| Compound | Functional | Remark | log10 of an upper limit on the rate constant (cm³ molecule⁻¹ s⁻¹) at 100 °C in the high-pressure limit | log10 of an upper limit on the rate constant (cm³ molecule⁻¹ s⁻¹) at 200 °C in the high-pressure limit | log10 of an upper limit on the rate constant (cm³ molecule⁻¹ s⁻¹) at 300 °C in the high-pressure limit | log10 of an upper limit on the rate constant (cm³ molecule⁻¹ s⁻¹) at 400 °C in the high-pressure limit |
|---|---|---|---|---|---|---|
| the gas-phase ligand exchange Ga(CH3)3 + AlCl3 → Ga(CH3)2Cl + Al(CH3)Cl2 | collision theory for hard spheres 5 Å across | not checked against measurements; no saddle was found, and the real rate may be far lower | -9.6 | -9.5 | -9.5 | -9.4 |